## TiPt6Si2 (space group P-6), under 9 GPa
PBEsol results
unit cell dimension a: 6.668 angstrom
c-axis lattice parameter: 3.326 angstrom
density: 16.53 g/cm³
mean nearest-neighbour distance: 2.489 angstrom
average nearest-neighbor distance at the 3-coordinate Ti site: 2.470 angstrom

## NbHf3N4 (space group Cmmm)
PET-OMAD-S (machine-learned potential) results
remark: without LO-TO splitting
highest Γ-point phonon frequency: 575 1/cm